First-principles data

Q: What does r²SCAN+U give for orthorhombic CrPtYO5 [P212121]?
A: The ρ_calc is 7.84 g/cm³ and the formation energy with respect to competing phases is 59 meV atom⁻¹.

Task: estimate the r2SCAN result for tetragonal Ni3Co3Mo [P4mm] (remark: the magnetic order is undecided).
Answer: maximum local magnetic moment 2.02 Bohr magnetons, net magnetization 0.82 T, Fermi-level spin polarization magnitude 24 % and FM stabilisation energy against the most favourable competing order 0.0 meV per magnetic atom

Task: estimate the r2SCAN result for monoclinic RuTiO4 [P21/c].
Answer: average volume per atom 10.5 Å³ per atom

Q: What does r2SCAN give for ScHfCr3As5 [R3m]?
A: The formation enthalpy is -0.79 eV per atom.